Compound; Space group; System; Theory; Result
cubic Mn₁₅FeAl₁₆; Fm3̄m; -; SOGGA11; "DOS within ~0.4 eV of EF 0.984 states/eV per atom; degree of spin polarisation around EF -70.67 %; highest spin magnetic moment among all atomic sites 2.067 Bohr magnetons"
orthorhombic Y₅Rh₂Pt; Fmmm; neutral point defect V_{Y} (4-fold site), 32-atom cell; DFT-PBEsol; DOS within ~0.4 eV of EF 0.823 states/eV per atom